Simulation summary

ωB97M-V//ωB97X-D3(BJ) run on gas-phase reaction Ru(CO)4(N2)⁻ (weakly bound complex) → Ru(CO)3(N2)⁻ + CO (remark: not checked against measurements) finished: dissociation energy at 0 K = 1.26 eV
ωB97M-V//ωB97X-D3(BJ) run on the gas-phase dissociation ZnH(NMe2)⁺ → Zn(NMe2)⁺ + H (remark: not checked against measurements) finished: dissociation energy at 0 K = 3.25 eV
ωB97M-V//ωB97X-D3(BJ) run on gas-phase dissociation AlCl(OSiMe3)⁻ → AlCl + OSiMe3⁻ (remark: not checked against measurements) finished: dissociation energy at 0 K = 2.75 eV
ωB97M-V//ωB97X-D3(BJ) run on gas-phase dissociation B(SiH3)3⁺ (rearranged) → B(SiH3)2⁺ + SiH3 (remark: not checked against measurements) finished: dissociation energy at 0 K = 2.07 eV
ωB97M-V//ωB97X-D3(BJ) run on gas-phase dissociation AlH2(OSiMe3)⁺ → AlH2 + OSiMe3⁺ (rearranged) (remark: not checked against measurements) finished: dissociation energy at 0 K = 2.65 eV
ωB97M-V//ωB97X-D3(BJ) run on gas-phase dissociation Ru(EtCp)Me(CO)2⁺ → Ru(EtCp)(CO)2 + CH3⁺ (remark: not checked against measurements) finished: dissociation energy at 0 K = 4.52 eV
ωB97M-V//ωB97X-D3(BJ) run on bond cleavage in gaseous GeF2(NH2)⁻ yielding GeF(NH2)⁻ and a neutral F atom (remark: not checked against measurements) finished: dissociation energy at 0 K = 5.81 eV
ωB97M-V//ωB97X-D3(BJ) run on gas-phase dissociation Hf(NMe2)3(OiPr)⁺ → Hf(NMe2)3⁺ + OiPr (remark: not checked against measurements) finished: dissociation energy at 0 K = 3.67 eV
ωB97M-V//ωB97X-D3(BJ) run on gas-phase dissociation Te(vinyl)2⁻ → Te(vinyl) + C2H3⁻ (remark: not checked against measurements; the ion is at best metastable) finished: dissociation energy at 0 K = 1.53 eV
ωB97M-V//ωB97X-D3(BJ) run on gas-phase dissociation Ta(NtBu)(NMe2)2⁻ → Ta(NtBu)(NMe2) + NMe2⁻ (remark: not checked against measurements) finished: dissociation energy at 0 K = 3.98 eV
ωB97M-V//ωB97X-D3(BJ) run on gas-phase reaction TiF2(OH)⁻ → TiF(OH) + F⁻ (remark: not checked against measurements) finished: dissociation energy at 0 K = 3.69 eV
ωB97M-V//ωB97X-D3(BJ) run on gas-phase dissociation AlMe2(CH2Ph)⁺ → AlMe(CH2Ph)⁺ (rearranged) + CH3 (remark: not checked against measurements) finished: dissociation energy at 0 K = 1.71 eV
ωB97M-V//ωB97X-D3(BJ) run on fragmentation of gas-phase NbO2(OH)⁺ to OH⁺ and neutral NbO2 (remark: not checked against measurements) finished: dissociation energy at 0 K = 7.88 eV
ωB97M-V//ωB97X-D3(BJ) run on gas-phase dissociation Ta(NtBu)H3⁻ → TaH3 + NtBu⁻ (remark: not checked against measurements) finished: dissociation energy at 0 K = 7.05 eV
ωB97M-V//ωB97X-D3(BJ) run on gas-phase dissociation GeF4(NCMe)⁺ (in loosely held pieces) → GeF4 + MeCN⁺, NCMe: acetonitrile (remark: not checked against measurements) finished: dissociation energy at 0 K = 0.36 eV
ωB97M-V//ωB97X-D3(BJ) run on bond cleavage in gaseous SiHF2Br⁻ yielding SiF2Br⁻ and a neutral H atom (remark: not checked against measurements) finished: dissociation energy at 0 K = 1.29 eV
ωB97M-V//ωB97X-D3(BJ) run on gas-phase dissociation BH2(NHtBu)⁺ → BH2⁺ + NHtBu (remark: not checked against measurements) finished: dissociation energy at 0 K = 4.77 eV
ωB97M-V//ωB97X-D3(BJ) run on gas-phase reaction MoCl2Br⁻ → MoCl2 + Br⁻ (remark: not checked against measurements) finished: dissociation energy at 0 K = 2.61 eV
ωB97M-V//ωB97X-D3(BJ) run on gas-phase fragmentation of the Mo(CO)3(NH3)⁻ anion to Mo(CO)3⁻ and neutral NH3 (remark: not checked against measurements) finished: dissociation energy at 0 K = 0.77 eV
ωB97M-V//ωB97X-D3(BJ) run on gas-phase fragmentation of the Co(CO)(NO)(N2)⁻ anion to Co(CO)(NO)⁻ and neutral N2 (remark: not checked against measurements; the double hybrid and the other functionals disagree; spin-contaminated) finished: dissociation energy at 0 K = 0.20 eV
ωB97M-V//ωB97X-D3(BJ) run on the gas-phase dissociation Zr(CF3)(OMe)3⁻ → Zr(CF3)(OMe)2 + OCH3⁻ (remark: not checked against measurements) finished: dissociation energy at 0 K = 3.70 eV
ωB97M-V//ωB97X-D3(BJ) run on the gas-phase dissociation In(SiMe3)Cl2⁻ → InCl2 + SiMe3⁻ (remark: not checked against measurements) finished: dissociation energy at 0 K = 3.52 eV
ωB97M-V//ωB97X-D3(BJ) run on gas-phase dissociation GeH2(OMe2)⁺ → GeH2 + Me2O⁺ (remark: not checked against measurements) finished: dissociation energy at 0 K = 3.06 eV
ωB97M-V//ωB97X-D3(BJ) run on gas-phase dissociation ReO2(NMe2)⁺ → ReO2⁺ + NMe2 (remark: not checked against measurements; a ground state's spin is unsure) finished: dissociation energy at 0 K = 5.32 eV